DFT results

When Al on Si's site next to interstitial H in ZrSiO4 (I41/amd) (charge 0, C1 symmetry) is calculated with PBEsol at r2SCAN's lattice, the H-O bond distance at the defect site is 1.007 Å and the H···A distance (A = nearest acceptor faced by the defect H, here O) is 1.864 Å.
When Al on Ti's site next to interstitial H in rutile TiO2 (P42/mnm) (charge 0, C1 symmetry) is calculated with DFT (r2SCAN) (remark: the perfect host has unstable modes in r2SCAN), the H-O bond distance at the defect site is 0.976 Å, the H···A distance (A = nearest acceptor faced by the defect H, here O) is 2.141 Å, the average distance between the defect Al atom and 6 neighboring O atoms is 1.920 Å and the total spin magnetic moment is 0 μ_B.